Computed values

Al4Sb3As [P-43m], Sn on Al's site, an ordered alloy | r2SCAN+rVV10 (remark: this charge state isn't settled) | distance between Sn and its nearest neighbor As in the 0 charge state: 2.78 Å | tin displacement from the lattice site in the 0 charge state: 0.06 Å